We ran HSE06 on Sn on Ga's site near the interface of amorphous Al2O3 on amorphous InGa3Zn2O8 (1.1 Å into the amorphous InGa3Zn2O8 from interface 1, at a site bonded to 4 O) (remark: one site in one model; shallow levels aren't counted) and found that its Fermi-level-independent charge state in the band gap of amorphous InGa3Zn2O8 is 1 e.

We ran LAK ΔSCF on r2SCAN geometries on a Zn atom (neighbours O at 1.93, 1.98, 2.23 and 2.36 Å; H at 1.69 Å; nearest metal Zn at 2.74 Å; 1.69 Å from the defect) at interstitial H (charge -1; as H on metal; nearest metals Zn at 1.7 Å, Zn at 1.7 Å, Zn at 2.8 Å, Zn at 3.1 Å and Ga at 3.2 Å) in amorphous Ga-Zn oxide (Ga:Zn = 1:1) (remark: not checked against measurements; a learned potential made the glass; usually not the lowest form at this charge; without the cell's charged background, about 0.2 eV higher per unit of positive charge) and found that its Zn 2p core-level binding energy shift relative to the Zn average in the defect-free film is 0.03 eV.

We ran HSE06 on a defect pair of Zr on the Si site and a Li interstitial in alpha-quartz SiO2 (net magnetization 1 μB (q = 0), 0 μB (q = -1)) (remark: a lower electronic state was found; one vibration describes it poorly; such values missed their lab check) and found that its Huang-Rhys parameter for charge state 0, from the relaxed geometry of charge state -1 is 60, its effective phonon energy at charge 0, 0/-1 configuration coordinate is 57 meV, its Huang-Rhys parameter for charge state -1, from the relaxed geometry of charge state 0 is 56, its effective phonon energy at charge -1, 0/-1 configuration coordinate is 41 meV and its FWHM at 0 K of the luminescence from hole capture by a centre of charge -1 is 0.54 eV.

When Ca on Al's site in InAl3As4 (P-43m) (an ordered alloy) is calculated with HSE06 (remark: not converged with the cell's size; not checked against measurements), the E_ZPL (electron capture, initial charge 0) is 1.93 eV, the structural relaxation energy after a defect of charge 0 captures an electron is 0.26 eV, the mean energy of the phonons coupled to electron capture by a center of charge 0 is 25 meV, the Huang–Rhys factor S (lower bound, electron capture, q = 0) is 10.6, the classical CC-diagram barrier to nonradiative electron trapping by a defect of charge 0 is 2.61 eV and the emission maximum assuming radiative electron capture by a center of charge 0 is 1.66 eV.

We ran r2SCAN on Au on the Zr site in monoclinic ZrO2 (net magnetization 0 μB (q = +1), 1 μB (q = 0)) (remark: one charge is never the lowest (negative U); the carrier changes its orbital on the way; one vibration describes it poorly; the host also self-traps holes; from an extrapolated curve; such barriers missed their lab check, and real ones can be far lower) and found that its classical h⁺ capture barrier (CCD curve crossing, q_initial = 0) is 0.60 eV and its ΔE_b for h⁺ capture (Marcus), initial charge state 0 is 0.60 eV.

When ClF3 on hydroxylated β-phase Ga2O3(010), 5.8 terminal and 5.8 bridging OH per nm² (molecularly adsorbed at 0.73 per nm²) is calculated with r2SCAN+rVV10 (remark: not checked against measurements; partly dissociated, with a bond stretched by over 18%; at best metastable, as a reacted form is lower in r2SCAN+rVV10), the adsorbate binding energy E_b (more negative = stronger binding) is -1.27 eV.

When the aqueous oxidation of the Si-Si bond of SiH(SiH3)(OH)-SiH3 (a silicon cluster model) by H2O2 with F⁻ (stepwise oxidation by 1 molar preassociated etchant with 3 added explicit waters) is calculated with LC-ωPBE-D3(BJ)/SMD//B3LYP-D4 (remark: this method missed its lab check; the change with temperature is unreliable), the base-10 logarithm of the per-bond Eyring rate in s⁻¹ at 80 °C and a pre-associated etchant concentration of 1 mol L⁻¹ is -2.5.

When an O atom (neighbours Ga at 1.78 Å (which has 4 O), In at 1.97 Å (4 O); 2.92 Å from the defect) at an O vacancy (charge 0; the missing O was bonded to 2 In and 1 Ga; nearest metals In at 1.8 Å, Ga at 1.8 Å, In at 2.5 Å, Ga at 3.6 Å and Ga at 3.6 Å) in amorphous In-Ga-O with In:Ga = 1:2 is calculated with HSE06 ΔSCF on r2SCAN geometries (remark: not checked against measurements; a learned potential made the glass), the O 1s core-level binding energy shift relative to the O average in the defect-free film is -0.55 eV.